DFT results

A substitutional Ba impurity at the Ga site (Ba_Ga) in GaAs (gallium arsenide) (charge state -1, Ba relaxed off-center) was studied in HSE06 (partly with r²SCAN force constants) + T-matrix (remark: not checked against measurements; the defect's scattering is probably a little low; a charged defect's resonance can depend on the cell's size; from a small supercell, whose images affect the defect strongly; rough, as an atom is too loosely held to be harmonic), where its lowest frequency of resonant phonon scattering, identified from phase shifts, sharp or broad equals 0.66 THz.
Br at a vacancy trap on the Al sublattice of intermetallic TiAl [#123] (Br with 8 Ti and 4 Al neighbors, incl. vacancy formation, μ_Br from HBr with H2 released, μ_Al from pure Al) was studied in PBEsol on rescaled r²SCAN geometries (remark: not checked against measurements; run without spin, though r2SCAN would give the crystal moments), where its solution energy E_sol excluding zero-point energy equals 2.29 eV and its energy of dissolution (r2SCAN ZPVE included) equals 2.28 eV.
the gas-phase dissociative electron attachment e⁻ + MnCp(CO)2(NH3) → Mn(CO)2(NH3) + Cp⁻ was studied in PBE0-D3(BJ)//ωB97X-D3(BJ) (remark: not checked against measurements; the double hybrid and the other functionals disagree), where its thermochemical reaction threshold ΔE(0 K) equals 1.90 eV.
The reaction SiH3CH3(g) + H* → SiH2CH3* + H2(g) (exchange with a surface group; the two bonds swap partners) at a surface Ge atom on H-covered Ge(110) (1.36 nm² cell) was studied in RPBE//r²SCAN+rVV10 (remark: not checked against measurements), where its forward reaction barrier from the adsorbed state equals 2.37 eV, its transition-state energy relative to the separated reactants equals 2.48 eV, its ΔE‡_rev (adsorbed products) equals 2.37 eV and its overall kinetic barrier for reaction and desorption (largest cumulative climb between any state and a later one) equals 2.48 eV.
Li on Ga's site next to Mg on Ga's site in wurtzite GaN [P63mc] (net spin 2 μB at charge -1 and 1 μB at charge -2) was studied in hybrid DFT (HSE06) (remark: the pair isn't bound at some charges), where its offset ΔQ of the potential energy curve minima for charge states -1 and -2 equals 1.81 amu^½ Å and its ΔR_max between charge states -1 and -2 equals 0.17 Å.
Within DFT (r2SCAN), a Ga atom (with a share of the trapped electrons; neighbours O at 1.92, 2.01 and 2.02 Å; nearest metal Zn at 2.70 Å; 1.53 Å from the defect) at an O vacancy holding one H (charge -1; as H on metal; the missing O was bonded to 1 Ga and 2 Zn; nearest metals Ga at 1.5 Å, Zn at 1.5 Å, Zn at 1.9 Å, Zn at 3.1 Å and Zn at 3.2 Å) in a-GaZnO (Ga:Zn = 1:5) (remark: such values missed their lab check; a learned potential made the glass; it may ionize in a larger cell; metals trap two of the electrons, and in HSE06 such forms are almost never as stable as charge +1) is found to have a ⁷¹Ga quadrupole coupling constant (C_Q) of -27.0 MHz and a η (EFG) of 0.24.
a slab model of the monoclinic Hf0.5Zr0.5O2 (-111) surface (P21/c, free-standing, 6 cation layers) (Hf and Zr in alternate planes, with 2 H2O taken up on each face, doped with 1 Si for Hf per 44 Å² cell, dopants in the middle layers) was studied in PBEsol on r²SCAN+rVV10 geometries (remark: not checked against measurements; sensitive to the arrangement of H; its sign can depend on which middle layer the dopants took), where its doping-induced change in the work function difference between faces (initially higher vacuum-level face minus initially lower) equals -0.43 eV.
a MgO/ZnO superlattice (rock salt, (110) orientation) (2 and 1 cation planes in turn, stress-free, space group Immm, pseudocubic axes a ≤ b, single domain at 0 K and fixed strain) was studied in r²SCAN+rVV10 with PBEsol's Born charges and ε∞ (remark: not checked against measurements; r2SCAN+rVV10 misses the rise in permittivity seen in real (Be,Mg)O films), where its directionally averaged static relative permittivity εr equals 12.6, its static k value (out of plane) equals 12.2, its εs along a equals 12.7, its zero-frequency dielectric constant for E ∥ b equals 12.7 and its static dielectric tensor component εcc equals 12.4.